With RPBE//r²SCAN+rVV10, we obtain for the etch step (*O)2(*S)SiF + HCl(g) → (*O)(*S)SiClF + *OH (HCl breaking the Si-O back bond; S in place of one of the site's O neighbours) on α-cristobalite SiO2(101) with 4.9 single silanols per nm² (1.63 nm² cell) (remark: r2SCAN+rVV10 missed its lab check on barriers) a ΔE‡ relative to the adsorbed state of 1.53 eV, a transition state energy with respect to the separated reactants of 1.49 eV and an energy barrier for the back reaction of 0.33 eV.
With r²SCAN+rVV10, we obtain for the reaction O-H* + Hf(NMe2)4 → O-Hf(NMe2)3* + HNMe2 (first ligand exchange) on hydroxylated HfO2 (monoclinic) (-111), 2.3 terminal + 2.3 bridging OH/nm^2 (1.31 nm² slab cell) (remark: not checked against measurements; includes a rearrangement after desorption) a desorption energy of the gaseous product of -0.12 eV.
Calculations on gaseous TiH(NHMe)3⁺ (doublet, rearranged, cation of: hydridotris(methylamido)titanium) with ωB97X-D3(BJ) yield a zero-point energy correction of 4.775 eV.
Calculations on Nb/N co-substituted tetragonal ZrO2 of space group P42/nmc, with Nb on 6.25% of cation sites and N on 3.12% of anion sites (fully relaxed, single Zr30Nb2O62N2 SQS) with PBEsol (remark: not checked against measurements) yield a shortest lattice parameter of the pseudocubic cell of 5.066 Å, an intermediate-length cell edge in the pseudocubic setting of 5.068 Å and a longest cell edge in the pseudocubic setting of 5.182 Å.
Calculations on a substrate-free ZrO2 film with a thickness of 5 cation layers, cut parallel to the (100) plane of the polar Pca21 crystal (without surface passivation, polar axis along [001]) with r²SCAN+rVV10 (remark: not checked against measurements; it may have no barrier to the lower form; only metastable) yield an average surface M–O_2c bond length of 2.02 Å, a mean Bader charge qB of μ_2-O at the surface of -1.27 e, an average surface M–O_3c bond length of 2.11 Å, a mean Bader charge qB of μ_3-O at the surface of -1.32 e, an average surface M–O_4c bond length of 2.24 Å and a mean Bader charge qB of μ_4-O at the surface of -1.35 e.
With RPBE-D3//r²SCAN+rVV10, we obtain for NH3 on the fluorinated β-Ga2O3(010) surface carrying 2.9 terminal and 8.7 bridging F atoms per nm² (adsorbed without dissociation, 0.73/nm²) (remark: not checked against measurements; the surface is metastable, as it has a lower form; a bond of the surface opens) an adsorption energy E_ads (negative = exothermic) of -1.80 eV.
With RPBE ΔSCF on r²SCAN+rVV10 geometries, we obtain for a Hf atom (in C6H18HfN3; bonded to 3 N, and to 2 O of the surface) of reacted Hf(NMe2)4 (split into C6H18HfN3 (on Mo and O) and C2H6N (on Mo)) on Mo(110)-(2×1) with 0.5 ML of O in threefold hollow sites (adsorption density 0.89 nm⁻²) (remark: not checked against measurements; other products may be lower; less sure for a transition metal in a compound) a core-level Hf 4f7/2 binding-energy shift (relative to Hf bonded to 4 N in gaseous Hf(NMe2)4, after adding the adsorbate-free surface's work function) of 0.33 eV.
Calculations on Mo at the Σ11 (113)[1-10] STGB in fcc Ir (on Ir sites, solute coverage 2.72 atoms/nm²) with r²SCAN + Landauer transport (remark: this method missed its lab check on pure metals' clean boundaries; the solute hardly binds there; the solute's site lies off the boundary plane; may not be converged) yield a ΔγGB (specific resistance change from the clean GB) of 0.117 fΩ m², an ASR (area-specific resistance) of 0.401 fΩ m², a mean electron reflectance of 45.0 % and a Landauer conductance per unit area of 1.121 ×10¹⁵ S/m².
With RPBE on r²SCAN+rVV10 geometries, we obtain for one Al atom on free-standing pristine monolayer 1H-MoS2, at 2% biaxial tension (remark: not checked against measurements) a through-plane migration barrier across the sheet from the landing site of 3.06 eV.
Calculations on an In atom (bonded to 6 O at 2.13 to 2.20 Å) in glassy InGaZnO4 (non-defective cell, melt-quench realization 7) with r²SCAN with semicore states (remark: such values missed their lab check, which had only other elements; a learned potential made the glass) yield a ¹¹⁵In quadrupolar coupling constant C_Q of 213 MHz.
With r2SCAN, we obtain for interstitial F at the asymmetric 52.2° grain boundary (3 -4 0)/(2 -11 10) (Σ75) in fcc Cu (site ranked 3 of 62 from the most stable by a learned potential, 1.04 solute atoms per nm²) (remark: not checked against measurements; may depend on the cell's size) a segregation energy vs. lowest-energy bulk site in Cu (E_seg < 0: bound) of -1.15 eV.
With PBEsol, we obtain for tetragonal (P42/nmc) HfO2 with La on 6.25% of the cation sites, Sc on 6.25% of the cation sites and compensating vacancies on 3.12% of the O sites (stress-free, one quasi-random Hf28La2Sc2O62 cell) (remark: not checked against measurements; the tetragonal cell is distorted, and is tetragonal only on average) a shortest lattice parameter of the pseudocubic cell of 5.080 Å, an intermediate-length cell edge in the pseudocubic setting of 5.088 Å and a longest cell edge in the pseudocubic setting of 5.155 Å.
With r²SCAN-D4//ωB97X-D3(BJ), we obtain for the gas-phase ion-pair formation e⁻ + ZnEt(OSiMe3) → Zn(OSiMe3)⁻ + C2H5⁺ + e⁻ (remark: not checked against measurements) a thermodynamic threshold (T = 0 K) of 9.20 eV.
With PBEsol on r²SCAN geometries, we obtain for the mean line of the regular Al atoms 3 to 5.5 Å from the metal in the amorphous Al2O3 in a stack of amorphous Al2O3 between Ru(0001) electrodes (remark: one small model of the interface; the stack has a lower, rebuilt form; the frozen core made Al's shifts 12% off in test molecules) a SD of the initial-state Al 2p CLS over atomic sites of 0.21 eV.
With B2GP-PLYP-D3(BJ)//ωB97X-D3(BJ), we obtain for the gas-phase dissociative electron attachment e⁻ + InH2(NEtMe) → InH(NEtMe) + H⁻ (remark: not checked against measurements) a thermodynamic threshold (T = 0 K) of 2.43 eV.
With CCSD(T)//ωB97X-D3(BJ), we obtain for the gas-phase dissociative electron attachment e⁻ + SeOF → SeO + F⁻ (remark: not checked against measurements) a thermodynamic threshold (T = 0 K) of 0.07 eV.